V4Mo2O13 in P1
functional: r²SCAN+U
net magnetic moment: 0.3 μB per atom

VPt8 in I4/mmm
functional: r2SCAN
net magnetic moment: 0.0 μB per atom

KCr3S5 in C2/m
functional: r2SCAN
net magnetic moment: 0.0 μB per atom

UIBr3 in C2/m
functional: r²SCAN+rVV10
net magnetic moment: 0.0 μB per atom